{"formula": "clean AlN(11-20)", "case": "reaction Zn (adatom) + Al (top layer) → Zn (top layer) + Al (adatom) (incorporation of an adatom), 1.07 nm² cell", "xc": "RPBE//r²SCAN+rVV10", "remark": "not checked against measurements", "incorporation energy (negative if favorable) [eV]": 1.97}
{"formula": "bare AlAs(110) surface", "case": "reaction P (adatom) + As (top layer) → P (top layer) + As (adatom) (incorporation of an adatom), slab model with a 1.36 nm² lateral cell", "xc": "HSE06-D3(BJ)//r²SCAN+rVV10", "remark": "not checked against measurements", "incorporation energy (negative if favorable) [eV]": -0.25}
{"formula": "2×1 reconstruction of the clean Si(001) surface", "case": "reaction Al (adatom) + Si (top layer) → Al (top layer) + Si (adatom) (incorporation of an adatom), slab model with a 2.36 nm² lateral cell", "xc": "rev-vdW-DF2//r²SCAN+rVV10", "remark": "not checked against measurements", "incorporation energy (negative if favorable) [eV]": 0.01}
{"formula": "clean (110) surface of InP", "case": "reaction Be (adatom) + In (top layer) → Be (top layer) + In (adatom) (incorporation of an adatom), simulation box cross-sectional area: 1.47 nm2", "xc": "r²SCAN+rVV10", "remark": "not checked against measurements", "incorporation energy (negative if favourable) [eV]": -1.77}
{"formula": "clean Si(001)-2x1 with its in-plane lattice constant changed by +1.5%", "case": "reaction Pb (adatom) + Si (top layer) → Pb (top layer) + Si (adatom) (incorporation of an adatom), slab model with a 2.44 nm² lateral cell", "xc": "r²SCAN+rVV10", "remark": "not checked against measurements", "incorporation energy (negative if favorable) [eV]": 0.30}
{"formula": "clean Si(001)-2×1, with its top layer of Sb", "case": "reaction In (adatom) + Sb (top layer) → In (top layer) + Sb (adatom) (incorporation of an adatom), 2.36 nm² cell", "xc": "r²SCAN+rVV10", "remark": "not checked against measurements; includes a rearrangement of the surface", "incorporation energy (negative if favourable) [eV]": 0.59}
{"formula": "clean Si(001)-2×1, strained by −1.5% in its plane", "case": "reaction Ga (adatom) + Si (top layer) → Ga (top layer) + Si (adatom) (incorporation of an adatom), 2.29 nm² cell", "xc": "r²SCAN+rVV10", "remark": "not checked against measurements", "incorporation energy (negative if favorable) [eV]": 0.11}
{"formula": "2×1 reconstruction of the clean Si(001) surface", "case": "reaction Sn (adatom) + Si (top layer) → Sn (top layer) + Si (adatom) (incorporation of an adatom), slab model with a 2.36 nm² lateral cell", "xc": "r²SCAN+rVV10", "remark": "not checked against measurements", "incorporation energy (negative if favorable) [eV]": 0.19}